triclinic K₆CuSi₂O₈ (No. 2) / r²SCAN+U / energy of formation -2.3 eV per atom
monoclinic La₈P₄Se₃ (No. 12) / r²SCAN+rVV10 / energy of formation -1.9 eV per atom
monoclinic CsEu₂I₅ (No. 14) / r²SCAN+rVV10 / energy of formation -1.9 eV per atom
triclinic C₈H₁₄N₄S (No. 2) / r²SCAN+rVV10 / energy of formation -0.1 eV per atom